Simulation summary

When the initial uptake of bis(ethylcyclopentadienyl)ruthenium after the inhibitor acetylacetone (enol) (100 Pa; a layer with a one-molecule gap in each cell wherever it stays) on bare W(110) versus methylated amorphous SiO2 (a model of SiOCH), with 2.8 Si-CH3 and 1.4 OH per nm² (precursor at 10 Pa) is calculated with transition-state theory on rev-vdW-DF2//r2SCAN+rVV10 (no better than guessing on published processes) (remark: this method missed its lab check on sticking probabilities; first steps on ideal surfaces, not a film's selectivity; one patch of a glass that a learned potential made; the slab may have a lower form; this approach missed its lab check on selectivity; uptake on SiOCH may be too high; uptake on W(110) may be too high), the log10 of the relative uptake rate on W(110) versus SiOCH at 250 °C is 17.8 and the log10 of the relative uptake rate on W(110) versus SiOCH at 350 °C is 15.0.